Simulation summary

r²SCAN+rVV10 run on Ag2Te3 [Immm] finished: permittivity at 633 nm (ε1) = -7.2, permittivity at 633 nm (ε2) = 2.9
r²SCAN + SOC run on CsSnI2Cl [Cm] finished: valence spin splitting = 43 meV, valence spin splitting coefficient α = 2.4 eV Å, conduction spin splitting = 100 meV, conduction spin splitting coefficient α = 2.8 eV Å
r²SCAN run on BaSr2Mg2Ga2 [R-3m] finished: unscreened plasma energy of free electrons = 1.98 eV, least unscreened plasma energy over polarisations = 1.71 eV, lowest plasmon = 10.08 eV, plasmonic quality −ε1/ε2 at 633 nm = 0.25, sunlight absorbed by an opaque piece = 47 %, daylight through a 10 nm film = 33 %
r²SCAN+rVV10 run on LiRaPo2 [P4/nmm] finished: calculated band gap = 0.00 eV